Compound & Case & Method & Remark & Result \\
\hline
InGaZnO$_{4}$ in a low-density amorphous state at 4.75 g/cm³ & hydroxyl's O at interstitial H (charge -1; with two electrons trapped on metals) & LAK on r2SCAN geometries & such values missed their lab check; a learned potential made the glass; some sites may ionize in a larger cell; some sites include a lasting rearrangement of the glass; most sites are probably less stable than at charge +1 & size of the quadrupole coupling C_Q of ¹⁷O (mean over the 5 sites where it's bonded to 1 In, 1 Ga and 1 Zn) 6.75 MHz; 6-site mean of the magnitude of C_Q = eQV_zz/h for O-17 bound to 1 In and 1 Zn 6.22 MHz; 3-site mean of the magnitude of C_Q = eQV_zz/h for O-17 bound to 1 In and 2 Zn 6.65 MHz \\
elementary step CH$_{3}$NCH* → CH$_{3}$N* + CH* on RhAl(110) with mixed Al/Rh termination & - & rev-vdW-DF2 & not checked against measurements & ΔE$_{r}$ (each adsorbed species calculated separately) 0.51 eV \\
a free-standing (110) film of 8 cation layers cut from monoclinic (P21/c) Hf0.5Zr0.5O2 & Hf and Zr in alternate planes, with 3 × (O replaced by NH) on each face per 38 Å² cell & HSE06 on r2SCAN+rVV10 geometries & not checked against measurements; sensitive to the arrangement of H & absolute vacuum-level difference between the two surfaces 0.00 eV; ionisation potential shift relative to the clean slab (measured from the bulk valence band maximum, averaged over the two faces) -0.79 eV \\
vacancy-compensated Ca-doped Pca2₁ ZrO$_{2}$, Ca on 3.12% of cation sites and vacancies on 1.56% of O sites & (111)-oriented film, ε = 0% (biaxial), one Zr$_{31}$CaO$_{63}$ special quasirandom structure, monodomain, x1 along the long cell axis, x3 along P referenced to fluorite & LDA & not checked against measurements & d$_{33}$,eff of a clamped film along the film normal -1.76 pm/V \\
gas-phase reaction Cd(OtBu)2 → Cd(OH)(OtBu) + Me2C=CH2 & - & ωB97M-V//PBE0-D3(BJ) & not checked against measurements & heat of reaction at 298 K (ΔH, negative if exothermic) 61.7 kJ mol⁻¹; reaction free energy at 298 K and 1 bar 4 kJ mol⁻¹; reaction free energy at 500 K and 1 bar -37 kJ mol⁻¹; reaction free energy at 700 K and 1 bar -78 kJ mol⁻¹ \\
PH$_{3}$(ads) on TiN(111) with oxygen termination (1 ML, next nitrogen sites) and an H:O ratio of 1:3 in the terminating layer, H being bound to O & coverage 1.08 × 10¹⁴ cm⁻², molecular state & r2SCAN+rVV10 & an idealized termination & shortest adsorbate-surface P(ads)···H(surf) contact (non-bonded) 2.37 Å; largest change in P-H bond length on adsorption -0.006 Å \\
surface-bound HF on silicon-terminated CoSi$_{2}$(111) & - & detailed balance with unit sticking on r2SCAN+rVV10//rev-vdW-DF2 & the same calculation in rev-vdW-DF2 missed its lab check on binding energies & common logarithm of the desorption rate coefficient k$_{des}$ in s⁻¹ at 200 °C 11.7; common logarithm of the desorption rate coefficient k$_{des}$ in s⁻¹ at 300 °C 12.0; common logarithm of the desorption rate coefficient k$_{des}$ in s⁻¹ at 400 °C 12.2 \\
hydroxyl-covered monoclinic HfO$_{2}$(-111) with OH densities of 2.3 nm⁻² (terminal) and 2.3 nm⁻² (bridging) & surface O atom (bonded to Hf, and to Hf of the adsorbate; accepting an H bond from O; level with the adsorbate-free surface's top heavy atom) beside the adsorbed product of the step O-Hf(NMe2)3* → O-Hf(NMe2)(NMeCH2)* + HNMe2 (earlier: Hf(NMe2)4 binds at O-H and loses NMe2 as HNMe2), adsorbed at an areal density of 0.76/nm² & r2SCAN on r2SCAN+rVV10 geometries & the product may have lower forms & Bader effective charge of oxygen in the ground state -1.24 e; final-state Bader charge of O, including the core-hole charge -0.74 e \\